Q: What does HSE06@PBE give for a neutral vacancy on the S sublattice (VS) (site 2 of 5) in Zn$_6$S$_5$Se (space group P3m1) (supercell size: 36 atoms)?
A: The calculated widest gap in the density of states around E$_F$ is 2.517 eV and the calculated HOMO-LUMO gap is 2.517 eV.

Q: What does r2SCAN give for the (0001) surface of WMo3 (space group R-3m) (4.6 Å film) (remark: doubtful: it includes the strain energy of another functional's geometry)?
A: The surface energy γ is 3.3 J m-2.